Calculations on a single Ru adatom on one layer of pseudomorphic Cu on Co(0001) with transition-state theory on RPBE (remark: not checked against measurements; the added element's arrangement is assumed; only a scale, as the barrier is under 3 kT) yield an adatom hop rate per path along the easy diffusion direction at 25 °C of 6.9e+11 s⁻¹, an adatom hop rate per path along the easy diffusion direction at 100 °C of 8e+11 s⁻¹, an adatom hop rate per path along the easy diffusion direction at 250 °C of 9.6e+11 s⁻¹ and an adatom hop rate per path along the easy diffusion direction at 400 °C of 1.1e+12 s⁻¹.

Calculations on B at the Σ3(111)[1-10] symmetric tilt CTB of fcc Cu (solute concentration per unit boundary area: 1.51 nm⁻²) with RPBE (remark: the same calculation in r2SCAN missed its lab check; the solute's site lies off the boundary plane) yield a strongest-binding-site segregation energy, relative to the most stable site in bulk Cu (negative if bound) of 0.01 eV.